Q: What does MACE-MPA-0 (machine-learned potential) give for orthorhombic Hf3NbO8 (No. 38)?
A: The lowest optical phonon at the zone centre (negative if imaginary) is 71.85 cm⁻¹.